formula  case  method  remark  result
silicon (100)-(2×1) surface in which every dimer carries one NH$_2$ group and one hydrogen atom (NH$_2$ always on the same side of the row)  reaction Si-H* + Hf(MeCp)2Me(OMe) → Si-Hf(MeCp)2(OMe)* + CH4 (Hf(MeCp)2Me(OMe) = methoxo(methyl)bis(methylcyclopentadienyl)hafnium), lateral cell area 1.18 nm², under 10 Pa of gas  transition-state theory on ωB97M-V//r2SCAN+rVV10  r2SCAN+rVV10 missed its lab check on sticking probabilities; crowded by its periodic images; with estimated vibrations  base-10 logarithm of the per-site net rate in s⁻¹ at 150 °C, assuming no competing reactions -14.8; base-10 logarithm of the per-site net rate in s⁻¹ at 250 °C, assuming no competing reactions -12.8; base-10 logarithm of the per-site net rate in s⁻¹ at 350 °C, assuming no competing reactions -11.4; base-10 logarithm of the per-site net rate in s⁻¹ at 450 °C, assuming no competing reactions -10.3
bare amorphous HfO$_2$ surface  reaction [C6H7N]* + HfCl4 → [C6H7N]·HfCl4* at a full inhibitor layer of aniline (bound by aniline → C6H6N* + H*; 1.7 per nm²), lateral cell area 1.19 nm², under 10 Pa of gas  transition-state theory on rev-vdW-DF2//r2SCAN+rVV10  not checked against measurements; an unconfirmed saddle; one patch of a glass that a learned potential made; the product can fall back, so it assumes a further step that takes 1 s; with estimated vibrations  base-10 logarithm of the per-site net rate in s⁻¹ at 150 °C, assuming no competing reactions -5.6; base-10 logarithm of the per-site net rate in s⁻¹ at 250 °C, assuming no competing reactions -4.5; base-10 logarithm of the per-site net rate in s⁻¹ at 350 °C, assuming no competing reactions -3.8
TiN(100) (clean surface)  reaction C2H5S* → C2H4 + S* + H* at a full inhibitor layer of diethyl sulfide (bound by Et2S → C2H5S* + C2H5*; 2.2 per nm²), lateral cell area: 1.78 nm²  transition-state theory on optB88-vdW//r2SCAN+rVV10  r2SCAN+rVV10 missed its lab check on layers' densities and losses; with estimated vibrations  base-10 logarithm of the per-site net rate in s⁻¹ at 150 °C, assuming no competing reactions -8.5; base-10 logarithm of the per-site net rate in s⁻¹ at 250 °C, assuming no competing reactions -4.3; base-10 logarithm of the per-site net rate in s⁻¹ at 350 °C, assuming no competing reactions -1.5; base-10 logarithm of the per-site net rate in s⁻¹ at 450 °C, assuming no competing reactions 0.6
clean Cu(111) surface  reaction CoCp(CO)2 → Co(C5H5)(CO)* + CO* (CoCp(CO)2 = dicarbonyl(cyclopentadienyl)cobalt) at a full inhibitor layer of acetic acid (bound by AcOH → C2H3O2* + ½ H2; 6.7 per nm²), less one molecule per cell,, lateral cell area 1.48 nm², under 10 Pa of gas  transition-state theory on rev-vdW-DF2//r2SCAN+rVV10  not checked against measurements; the inhibitors move aside, over an unknown barrier; the product can fall back, so it assumes a further step that takes 1 s; with estimated vibrations  base-10 logarithm of the per-site net rate in s⁻¹ at 150 °C, assuming no competing reactions -26.4; base-10 logarithm of the per-site net rate in s⁻¹ at 250 °C, assuming no competing reactions -23.9; base-10 logarithm of the per-site net rate in s⁻¹ at 350 °C, assuming no competing reactions -22.1
bare cubic TaN(100), distorted  reaction SiMe2(NMe2)2 → SiMe2(NMe2)* + NMe2* (SiMe2(NMe2)2 = bis(dimethylamino)dimethylsilane), 1.54 nm² cell, gas at 10 Pa  transition-state theory on rev-vdW-DF2//r2SCAN+rVV10  this method missed its lab check on sticking probabilities; a structure isn't fully relaxed; its electronic state is in doubt; the ideal slab's distortion is peculiar to this cell; the product can fall back, so it assumes a further step that takes 1 s  base-10 logarithm of the per-site net rate in s⁻¹ at 150 °C, assuming no competing reactions 0.8; base-10 logarithm of the per-site net rate in s⁻¹ at 250 °C, assuming no competing reactions 0.9; base-10 logarithm of the per-site net rate in s⁻¹ at 350 °C, assuming no competing reactions -1.1; base-10 logarithm of the per-site net rate in s⁻¹ at 450 °C, assuming no competing reactions -3.2
H-covered Si$_{0.5}$Ge$_{0.5}$(100)-(2×1) in which both atoms of every dimer carry one H each  reaction Ru(dmbd)(CO)3 → Ru(dmbd)(CO)2* + CO (Ru(dmbd)(CO)3 = tricarbonyl(2,3-dimethylbutadiene)ruthenium), lateral cell area 1.22 nm², under 10 Pa of gas  transition-state theory on ωB97M-V//r2SCAN+rVV10  r2SCAN+rVV10 missed its lab check on sticking probabilities; one random arrangement of the alloy; with estimated vibrations  base-10 logarithm of the per-site net rate in s⁻¹ at 150 °C, assuming no competing reactions -12.7; base-10 logarithm of the per-site net rate in s⁻¹ at 250 °C, assuming no competing reactions -10.3; base-10 logarithm of the per-site net rate in s⁻¹ at 350 °C, assuming no competing reactions -8.7; base-10 logarithm of the per-site net rate in s⁻¹ at 450 °C, assuming no competing reactions -7.5
hydroxylated wurtzite ZnO(0001) (5.6 bridging OH/nm²)  reaction MoCl5 → MoCl4* + Cl* at a full inhibitor layer of aniline (bound by aniline + OH* → C6H6N* + H2O; 4.9 per nm²), less one molecule per cell,, lateral cell area 1.44 nm², under 10 Pa of gas  transition-state theory on r2SCAN+rVV10  not checked against measurements; from a constrained structure, not a true saddle; in the adsorbed product the ligand only bridges to the surface; other bonds change too; the adsorbed precursor is ionized, so this holds only at about one per cell; the inhibitors move aside, over an unknown barrier; the polar slab has an unscreened field; the product can fall back, so it assumes a further step that takes 1 s; the top may be a constrained point on the way into the layer; the top of the way in, as none of the reaction's own was located; with estimated vibrations  base-10 logarithm of the per-site net rate in s⁻¹ at 250 °C, assuming no competing reactions -2.2; base-10 logarithm of the per-site net rate in s⁻¹ at 400 °C, assuming no competing reactions -5.0; base-10 logarithm of the per-site net rate in s⁻¹ at 550 °C, assuming no competing reactions -6.7
native oxide of molybdenum, modeled as amorphous MoO$_3$ with 4.1 OH per nm²  reaction O-[C4H12NSi]* + Hf(NMe2)4 → O-Hf(NMe2)3* + [C4H12NSi]NMe2 (Hf(NMe2)4 = tetrakis(dimethylamido)hafnium) at a full inhibitor layer of bis(dimethylamino)dimethylsilane (bound by SiMe2(NMe2)2 + H* → SiC4H12N* + C2H7N; 2.0 per nm²), less one molecule per cell,, lateral cell area 1.46 nm², under 10 Pa of gas  transition-state theory on optB88-vdW//r2SCAN+rVV10  not checked against measurements; a structure isn't fully relaxed; from a constrained structure, not a true saddle; its electronic state is in doubt; may be too low, as electrons probably enter the slab's coarsely sampled conduction band; one patch of a glass that a learned potential made; other bonds change too; the separated products may be too high; with estimated vibrations  base-10 logarithm of the per-site net rate in s⁻¹ at 150 °C, assuming no competing reactions -10.3; base-10 logarithm of the per-site net rate in s⁻¹ at 250 °C, assuming no competing reactions -5.8; base-10 logarithm of the per-site net rate in s⁻¹ at 350 °C, assuming no competing reactions -3.1
amorphous Si3N4 with 4.3 NH2 and 4.3 NH per nm²  reaction [C9H21NO3Si]H* + Hf(NMe2)4 → [C9H21NO3Si]Hf(NMe2)3* + HNMe2 (Hf(NMe2)4 = tetrakis(dimethylamido)hafnium) at a full inhibitor layer of (3-aminopropyl)triethoxysilane (bound by APTES → SiC9H22NO3* + H*; 1.7 per nm²), less one molecule per cell,, 1.16 nm² cell, gas at 10 Pa  transition-state theory on optB88-vdW//r2SCAN+rVV10  not checked against measurements; its edge-sharing tetrahedra may be unusually reactive; one patch of a glass that a learned potential made; the slab has a lower form; with estimated vibrations  base-10 logarithm of the per-site net rate in s⁻¹ at 150 °C, assuming no competing reactions -12.4; base-10 logarithm of the per-site net rate in s⁻¹ at 250 °C, assuming no competing reactions -11.6; base-10 logarithm of the per-site net rate in s⁻¹ at 350 °C, assuming no competing reactions -11.0
clean Ru(0001) surface  reaction Co(CO)3(NO) → Co(CO)2(NO)* + CO* at a full inhibitor layer of (dimethylamino)trimethylsilane (bound by SiMe3(NMe2) → SiC5H14N* + ½ H2; 1.9 per nm²), less one molecule per cell,, lateral cell area 1.57 nm², under 10 Pa of gas  transition-state theory on optB88-vdW//r2SCAN+rVV10  not checked against measurements; an unconfirmed saddle; with estimated vibrations  base-10 logarithm of the per-site net rate in s⁻¹ at 150 °C, assuming no competing reactions 4.1; base-10 logarithm of the per-site net rate in s⁻¹ at 250 °C, assuming no competing reactions 3.8; base-10 logarithm of the per-site net rate in s⁻¹ at 350 °C, assuming no competing reactions 3.4
clean W(110) surface  reaction Hf(NEtMe)4 → C12H31HfN4* + H* (by C-H scission; Hf(NEtMe)4 = tetrakis(ethylmethylamido)hafnium) at a full inhibitor layer of butanethiol (bound by BuSH → C4H9S* + ½ H2; 6.1 per nm²), lateral cell area 1.48 nm², under 10 Pa of gas  transition-state theory on r2SCAN+rVV10  not checked against measurements; from a constrained structure, not a true saddle; the final products' energy is unknown; with estimated vibrations  base-10 logarithm of the per-site net rate in s⁻¹ at 150 °C, assuming no competing reactions -72.8; base-10 logarithm of the per-site net rate in s⁻¹ at 250 °C, assuming no competing reactions -60.3; base-10 logarithm of the per-site net rate in s⁻¹ at 350 °C, assuming no competing reactions -51.7
wurtzite-structure (B4) CoO(0001) with 5.7 bridging OH per nm², standing in for the native oxide of cobalt  reaction O-H* + HfCl4 → O-HfCl3* + HCl at a full inhibitor layer of 3-hexyne (bound by hexyne + H* → C6H11*; 2.8 per nm²), lateral cell area 1.40 nm², under 10 Pa of gas  transition-state theory on HSE06-D3(BJ)//r2SCAN+rVV10  not checked against measurements; from a constrained structure, not a true saddle; the separated products may be too high; the true top may be higher; with estimated vibrations  base-10 logarithm of the per-site net rate in s⁻¹ at 150 °C, assuming no competing reactions -6.3; base-10 logarithm of the per-site net rate in s⁻¹ at 250 °C, assuming no competing reactions -5.3; base-10 logarithm of the per-site net rate in s⁻¹ at 350 °C, assuming no competing reactions -4.6
amorphous SiO2 with 4.1 OH per nm²  reaction O-H* + SiH2I2 → O-SiHI2* + H2 at a full inhibitor layer of (dimethylamino)trimethylsilane (bound by SiMe3(NMe2) + H* → SiC3H9* + C2H7N; 2.8 per nm²), 1.45 nm² cell, gas at 10 Pa  transition-state theory on ωB97M-V//r2SCAN+rVV10  not checked against measurements; one patch of a glass that a learned potential made; the slab has a lower form; with estimated vibrations  base-10 logarithm of the per-site net rate in s⁻¹ at 250 °C, assuming no competing reactions -18.3; base-10 logarithm of the per-site net rate in s⁻¹ at 400 °C, assuming no competing reactions -14.4; base-10 logarithm of the per-site net rate in s⁻¹ at 550 °C, assuming no competing reactions -12.0
amorphous Ta2O5 with 4.7 OH per nm²  reaction MoCl5 → MoCl4* + Cl* at a full inhibitor layer of trimethoxy(propyl)silane (bound by Si(nPr)(OMe)3 + H* → SiC5H13O2* + CH4O; 1.6 per nm²), 1.27 nm² cell, gas at 10 Pa  transition-state theory on optB88-vdW//r2SCAN+rVV10  not checked against measurements; from a constrained structure, not a true saddle; in the adsorbed product the ligand only bridges to the surface; no saddle was found; one patch of a glass that a learned potential made; the product can fall back, so it assumes a further step that takes 1 s; the slab has a lower form; with estimated vibrations  base-10 logarithm of the per-site net rate in s⁻¹ at 250 °C, assuming no competing reactions -2.0; base-10 logarithm of the per-site net rate in s⁻¹ at 400 °C, assuming no competing reactions -4.6; base-10 logarithm of the per-site net rate in s⁻¹ at 550 °C, assuming no competing reactions -6.2
clean Co(0001) surface  reaction C6H17N2Si* → CH2* + C5H15N2Si* at a full inhibitor layer of bis(dimethylamino)dimethylsilane (bound by SiMe2(NMe2)2 → SiC6H17N2* + ½ H2; 0.7 per nm²), lateral cell area: 1.47 nm²  transition-state theory on rev-vdW-DF2//r2SCAN+rVV10  r2SCAN+rVV10 missed its lab check on layers' densities and losses; faster ways of decomposing weren't searched; the product can fall back, so it assumes a further step that takes 1 s; the products may lie far above their lowest places; with estimated vibrations  base-10 logarithm of the per-site net rate in s⁻¹ at 150 °C, assuming no competing reactions 1.7; base-10 logarithm of the per-site net rate in s⁻¹ at 250 °C, assuming no competing reactions 1.2; base-10 logarithm of the per-site net rate in s⁻¹ at 350 °C, assuming no competing reactions 0.9; base-10 logarithm of the per-site net rate in s⁻¹ at 450 °C, assuming no competing reactions 0.7
amorphous Si2N2O with 1.7 NH2, 3.4 OH and 3.4 NH per nm²  reaction O-[C3H9Si]* + Hf(NMe2)4 → O-Hf(NMe2)3* + [C3H9Si]NMe2 (Hf(NMe2)4 = tetrakis(dimethylamido)hafnium) at a full inhibitor layer of (dimethylamino)trimethylsilane (bound by SiMe3(NMe2) + H* → SiC3H9* + C2H7N; 2.5 per nm²), 1.18 nm² cell, gas at 10 Pa  transition-state theory on HSE06-D3(BJ)//r2SCAN+rVV10  not checked against measurements; an unconfirmed saddle; its edge-sharing tetrahedra may be unusually reactive; one patch of a glass that a learned potential made; the slab has a lower form; with estimated vibrations  base-10 logarithm of the per-site net rate in s⁻¹ at 150 °C, assuming no competing reactions -35.5; base-10 logarithm of the per-site net rate in s⁻¹ at 250 °C, assuming no competing reactions -30.5; base-10 logarithm of the per-site net rate in s⁻¹ at 350 °C, assuming no competing reactions -27.0